DFT results

crystal  symmetry  functional  result
ZnHgCd4Se6  P3m1, No. 156  r2SCAN  mean electron effective mass 0.07 m_e
Al2InN3  P-3m1, No. 164  ωB97X  calculated smallest direct gap 9.104 eV